Computed values

crystal	symmetry	system	functional	remark	result
ZrPtSSe3	Pm	point defect Pt_Zr (q = 0), 24-atom simulation cell, with respect to the elemental phases	PET-OMat-S+D3(BJ) (machine-learned potential)	-	defect formation enthalpy ΔHf 3.03 eV
Ti3Pt2NiGe3	P3m1	neutral Ge vacancy (next to 4 Pt), 36-atom cell, from the pure elements	r²SCAN+rVV10+SOC	-	defect formation enthalpy ΔHf 4.24 eV
ordered Ta0.5Nb0.5Pt3	Pmm2	-	HSE06	doubtful: it includes the strain energy of another functional's geometry	mixing enthalpy with respect to Pmmn TaPt3 and Pmmn NbPt3 -0.046 meV/atom
SrMgPdSi2	I-4m2	(100)-oriented surface, film thickness 4.2 Å	PBEsol	-	E_surf 1.00 J/m2